Computed values

The (100) surface of Zr2AuAg in I4/mmm (4.2 Å film) was studied in r2SCAN, where its mean nearest-neighbour distance equals 2.804 Å, its distance between the top and bottom atomic planes of the slab equals 2.403 Å and its shortest interatomic contact equals 2.795 Å. Ca at the Zn position (site 2 of 2) in 4H-zinc(II) sulfide (1 in 16) was studied in OFR2 (remark: doubtful: it includes the strain energy of another functional's geometry), where its energy of substitution equals -1.41 eV. Within HSE12, the (001) facet of thallous triiodide in No. 62 (19.1 Å film) is found to have a calculated VBM–CBM gap of 2.94 eV. The (110) facet of Sc-Co-Ga compound Sc5Co4Ga in No. 123 (8.8 Å film) was studied in HSEsol, where its net magnetic moment μ equals 0.20 μB/atom. Mg2IrSi2 in P4/mbm was studied in MS1 (remark: doubtful: it includes the strain energy of another functional's geometry), where its formation energy from the elements equals -0.37 eV/atom. A neutral Ca antisite on the Ni site in Ca-Ni-Au compound CaNi4Au8 in No. 12 (26-atom cell) was studied in BEEF-vdW, where its electronic DOS in a window of about ±0.4 eV centered on the Fermi energy equals 0.657 states/eV per atom. the cobalt thallium oxide Co3Tl2O8 in No. 12 was studied in r2SCAN, where its atomic volume equals 11.0 Å³ per atom. Te at the Sb position (site 2 of 3) in SbS in No. 164 (1 in 18) was studied in LDA (remark: doubtful: it includes the strain energy of another functional's geometry), where its energy of substitution equals 1.45 eV. Within r2SCAN, the Ba-Hg-In compound Ba2HgIn in No. 71 is found to have a bulk modulus B0 of 25 GPa. Ta at the Mo position in scheelite-type strontium molybdate(VI) (1 in 4) was studied in HSE06 (remark: doubtful: the cell may not be fully relaxed), where its calculated maximum gap around the Fermi energy equals 4.209 eV, its calculated energy separation between the highest filled and lowest empty states equals 0.385 eV and its max. atomic spin moment ms equals 0.343 μB. Within PBEsol+DMFT, P at the Se position in Sr2Mn2OSe2F2 in No. 139 (1 in 8) is found to have a largest lasting magnetic moment of any d shell in the paramagnetic regime of 4.762 μB and a maximum equal-time d-shell moment of 4.787 μB. Within HISS, Ir at the Ti position in titanium(IV) oxide-II (1 in 8) is found to have a calculated energy separation between the highest filled and lowest empty states of 2.414 eV, a cell spin magnetic moment of 1 μB and a max. atomic spin moment ms of 0.615 μB. Within PBEsol+D3(BJ), MgCd4S3TeSe in No. 6 is found to have a calculated VBM–CBM gap of 0.33 eV. Within r2SCAN+rVV10, a neutral Zn-on-In antisite in YInZnS3 in Cmcm (36-atom cell, from the pure elements) (remark: doubtful: the cell's symmetry or starting geometry may have kept it from a lower structure) is found to have a ΔEf of 1.68 eV. SnAgAuInBi in P3m1 was studied in r2SCAN, where its electronic DOS in a window of about ±0.4 eV centered on the Fermi energy equals 0.367 states/eV per atom. Within HSE06, GaPb7S4Te4 in No. 1 (far pair) is found to have a calculated energy separation between the highest filled and lowest empty states of 0.000 eV. Within HSE06, a neutral Ti antisite on the Cu site in Ti-Mo-Cu compound TiMoCu in No. 129 (24-atom cell) is found to have an electronic DOS in a window of about ±0.4 eV centered on the Fermi energy of 0.565 states/eV per atom. Within PBEsol, a neutral Ga vacancy defect (site 2 of 3) in gallium aluminum nitride Ga2AlN3 in No. 115 (48-atom cell, from the pure elements) is found to have a ΔEf of 7.49 eV. Within HSE06, Ru at the Be position in wurtzite beryllium monoxide (12.5% Ru) is found to have a calculated energy separation between the highest filled and lowest empty states of 3.487 eV. Within r2SCAN, the titanium cobalt germanide TiCoGe in No. 157 (remark: doubtful: it relaxed to a cell whose proportions differ from the given one's by over 8%) is found to have an electronic DOS in a window of about ±0.4 eV centered on the Fermi energy of 0.593 states/eV per atom, a spin polarisation near the Fermi level of 15.73 % and a max. atomic spin moment ms of 1.391 μB. Within PBEsol, the (010) surface of Ba2SrIn2As4 in C2/m (6.5 Å film) is found to have a VBM depth below vacuum of 3.30 eV. The (110) facet of Ni-Au-Zn compound Ni3AuZn2 in No. 123 (5.9 Å film) was studied in optPBE-vdW, where its calculated VBM–CBM gap equals 0.00 eV. Within HSEsol, Cd at the Pd position in 1T-palladium ditelluride (16.7% Cd) is found to have an electronic DOS in a window of about ±0.4 eV centered on the Fermi energy of 0.366 states/eV per atom. Within PBEsol, the (100) surface of CdSn4Se5 in I4/m (4.7 Å film) is found to have a surface formation energy of 0.38 J m-2.